compound & space group & functional & remark & enthalpy of mixing ΔH_mix from the P4mm end members BaTiS3 and BaSnS3 [meV atom⁻¹] \\
\hline
barium titanium tin sulfide (Ba4TiSn3S12) & I4mm & PBEsol & doubtful: the cell and its end members may not have kept one structure & 28.78 \\